First-principles data

r2SCAN+rVV10 run on PaAc2KSe6 (R3) finished: electrons per atom (filled shells, K 3p) = 6.0, band centre from the valence band top (filled shells, K 3p) = -12.65 eV, electrons per atom (filled shells, Ac 6d) = 1.7, electrons per atom (filled shells, Ac 5f) = 0.4, band centre from the valence band top (filled shells, Ac 5f) = -2.00 eV, electrons per atom (filled shells, Pa 6d) = 2.7
r2SCAN+rVV10 shifted to the HSE06 gap run on C14H15BrN2O (P2_1) finished: onset of direct absorption at 1 per μm = 5.05 eV, computed onset above band gap = 0.01 eV, onset of direct absorption at 10 per μm = 5.25 eV, direct absorption at 589 nm = 0.00 per μm, efficiency of an ideal solar cell 0.5 μm thick by direct absorption = 0.0 %
r2SCAN meta-GGA run on Sc2Cu3Ga4 (Cmce) finished: field gradient Vzz (Sc) = 2.63 ×10²¹ V/m², field gradient's asymmetry (Sc) = 0.53, quadrupole coupling size (Sc) = 14.0 MHz, highest NQR line (Sc) = 2.91 MHz
r2SCAN meta-GGA run on Ga2InZnBa (Imm2) finished: colour CIELAB (L*) = 80, colour CIELAB (a*) = 4, colour CIELAB (b*) = -3, colour CIELAB (C*) = 5
r2SCAN meta-GGA run on EuBi2O6 (P-31m) finished: nearest neighbours (Bi–O) = 2.15 Å, nearest neighbours (Eu–O) = 2.44 Å
r2SCAN meta-GGA run on Al4Nd3LaO12 (R32) finished: electron density of states mass = 1.3 m_e, effective density of conduction states at 300 K = 3.9e+19 per cm³, distance to the next conduction band = 0.00 eV, hole mass = 1.9 m_e, hole density of states mass = 5.5 m_e, effective density of valence states at 300 K = 3.2e+20 per cm³
r2SCAN+rVV10 run on LiCs2SbCl6 (Fm-3m) finished: mean Bader basin volume (Cs) = 36.5 Å³, mean Bader basin volume (Li) = 3.7 Å³, mean Bader basin volume (Sb) = 17.8 Å³, mean Bader basin volume (Cl) = 31.3 Å³
r2SCAN meta-GGA run on Sr2CaPt4Sn3 (P-4m2) finished: interband ε2 (0.5 eV) = 76, interband ε2 (0.75 eV) = 47, interband ε2 (1 eV) = 27, interband ε2 (1.25 eV) = 22, interband ε2 (1.5 eV) = 18, interband ε2 (2 eV) = 10
r2SCAN meta-GGA run on Ca8Mg2Rh (C2/m) finished: interband ε2 (3 eV) = 3.8, interband ε2 (5 eV) = 2.7
r2SCAN meta-GGA run on Zn2AuIr (P4/mmm) finished: width of hyperbolic range = 0.00 eV, mean interband ε2 from 800 to 2500 nm = 30
r2SCAN meta-GGA run on Sr2MgPt3Sn4 (P-4m2) finished: states at the Fermi level per eV per atom of its element (Sr 4d) = 0.41, states at the Fermi level per eV per atom of its element (Pt 5d) = 0.30, states at the Fermi level per eV per atom of its element (Sn 5s) = 0.046, states at the Fermi level per eV per atom of its element (Sn 5p) = 0.52
r2SCAN+rVV10 run on ZrLa4P5 (I4) finished: mean Bader basin volume (La) = 21.8 Å³, mean Bader basin volume (Zr) = 15.5 Å³, mean Bader basin volume (P) = 30.4 Å³
r2SCAN meta-GGA run on Ca4Mg3Ag (P4/mmm) finished: volume = 29.6 Å³ per atom
r2SCAN meta-GGA run on Rh12YB6 (R-3m) finished: permittivity at 633 nm (ε1) = -3.2, permittivity at 633 nm (ε2) = 28
r2SCAN meta-GGA run on Zr3Sc5 (Cmmm) finished: states at the Fermi level = 1.30 per eV per atom
r2SCAN+U+rVV10 run on FeCsCl4 (Pnma) finished: energy of formation = -1.54 eV per atom